melt-quenched amorphous InGaZnO₄ (quench rate 270 K/ps), In atom (bonded to 5 O; 3.48 Å from the defect) at interstitial H (charge -1; as a hydroxyl; nearest metals Ga at 2.5 Å, In at 2.7 Å, Zn at 3.0 Å, In at 3.4 Å and In at 3.5 Å) by LAK on r2SCAN geometries (remark: such values missed their lab check, which had only other elements; a learned potential made the glass; it may ionize in a larger cell; metals trap two of the electrons, and in HSE06 such forms are almost never as stable as charge +1) -> quadrupole coupling C_Q of ¹¹⁵In 296 MHz
interstitial O in non-crystalline In-Zn oxide of metal ratio In:Zn = 1:3, at a site where it rests at charge 0 as a peroxide ion, with O bonded to Zn at 1.99 Å, In at 2.20 Å, In at 2.52 Å, and O bonded to Zn at 1.95 Å, In at 2.14 Å by HSE06 (relaxed in HSE06) (remark: a learned potential made the glass; not checked against measurements, and a related check on crystals missed; one site in one model) -> transition level below conduction band (0/-1) 0.17 eV, transition level below conduction band (-1/-2) 0.67 eV, transition level above valence band (0/-2) 1.76 eV, transition level above valence band (0/-1) 2.01 eV, transition level above valence band (-1/-2) 1.51 eV
RuH₂(PF₃)₂/RuSi(110) (CsCl-type, Ru/Si-terminated) by optB88-vdW//rev-vdW-DF2 (remark: the same calculation in rev-vdW-DF2 missed its lab check) -> formation energy (against Ru(s), HF(g), PH3(g) and H2(g)) -5.57 eV
Ti at Hf's lattice site in an m-HfO₂(001) stack between Ti₃AlC(001) electrodes, 3.0 Å from the electrode's outer plane at interface 1, at a site bonded to 6 O, 7.5×10¹³ per cm² by PBEsol (remark: one site in one model; another form of the defect shifts it differently; the oxide holds a little charge at the Fermi level; only its sign was checked against measurements) -> shift of the electron barrier (positive if the effective work function rises) 0.10 eV
amorphous SiO₂ with 4.1 OH/nm², gain peak (mostly the antisymmetric Si-O stretch of O bonded to two Si) in the infrared difference spectrum (after less before, reacting groups only, field normal to the surface, 20 cm-1 line width) of the step O-H* + SiCl4 → O-SiCl3* + HCl, 1.5 nm² cell by r2SCAN+rVV10 (remark: such values missed their lab check in r2SCAN+rVV10; one small patch, and a learned potential made the glass; the product may have lower forms) -> harmonic wavenumber 1162 cm-1
reaction Ru(C2H5)Cp(CO)2* + O* → Ru(cyclo[CCHCHCHCH])(C2H5)(CO)2* + OH* on Ru(10-15) by harmonic transition-state theory on RPBE//rev-vdW-DF2 -> log10 of the forward rate constant in s⁻¹ (200 °C, per site at unit coverages) -1.6, log10 of the forward rate constant in s⁻¹ (300 °C, per site at unit coverages) 0.9, log10 of the forward rate constant in s⁻¹ (400 °C, per site at unit coverages) 2.6, log10 of the backward rate constant in s⁻¹ (300 °C, per site at unit coverages) -6.3
Mo(110) with a top layer of composition Mo0.75Ga0.25 by r2SCAN+rVV10 (remark: the added element's arrangement is assumed) -> work function 4.58 eV
amorphous HfO2 with 6.7 OH per nm², reaction [C6H6N]* + Ru(tmm)(CO)3 → [C6H6N]Ru(tmm)(CO)2* + CO (Ru(tmm)(CO)3 = tricarbonyl(trimethylenemethane)ruthenium) at a full inhibitor layer of aniline (bound by aniline + OH* → C6H6N* + H2O; 4.2 per nm²), less one molecule per cell,, 1.19 nm² cell by optB88-vdW//r2SCAN+rVV10 (remark: not checked against measurements; one patch of a glass that a learned potential made) -> reaction energy (from the separated reactants to the adsorbed products) 0.97 eV, reaction energy (from the separated reactants to the separated products) 1.13 eV
thermal ALD of Ni2Si on Ni-terminated δ-Ni2Si(100) (axes b < a < c) from Ni(iPr-amd)2, then Si2Cl6, then H2, doses: 10 Pa for 2 s then 100 Pa for 10 s then 100 Pa for 10 s, with 5 s purges, iPr-amd: N,N'-diisopropylacetamidinate by a mean-field microkinetic model on r2SCAN+rVV10//rev-vdW-DF2 (worse than guessing on published processes) (remark: this model missed its lab check; growth from the precursor alone may be false; the model has no sink for the precursor's carbon, so any that stays limits growth; no growth of Ni2Si, with solid Si3N4 favoured; that may be false, as this functional puts deposition too far uphill) -> net Ni growth per cycle (200 °C) 0.13 atoms/nm², net Si growth per cycle (200 °C) 0.072 atoms/nm²
Al₀.₇₅Sc₀.₂₅N (wurtzite), Ca content 2.08% and Hf content 2.08% of cation sites, stress-free, one quasi-random Al34Sc12HfCaN48 cell by r2SCAN+rVV10 -> static permittivity perpendicular to c (at fixed strain) 9.27, static permittivity along c (at fixed strain) 12.33
zinc-blende GaAs in F-43m, interstitial N, charge +1, atom: N with 1 Ga at 1.87 Å and 2 As at 1.90 Å, part of the defect by PBEsol ΔSCF on r2SCAN geometries (remark: such values missed their lab check; one k-point can split like atoms by about 0.3 eV) -> core-level N 1s binding-energy shift (relative to N on As's site at charge 0) -0.17 eV
clean Si(001)-2×1, reaction SiH2Cl2(g) → SiH2Cl* + Cl* (dissociative adsorption; the two halves go to the two atoms of one dimer) at whichever two nearby dimer atoms give the lowest path (bare Si and bare Si), 2.36 nm² cell by RPBE//r2SCAN+rVV10 (remark: not checked against measurements) -> adsorption energy before reaction (negative if bound) 0.08 eV, reaction energy (from the separated reactants to the product) -1.54 eV, reaction energy (from the separated reactants to the product, at the best site found) -1.54 eV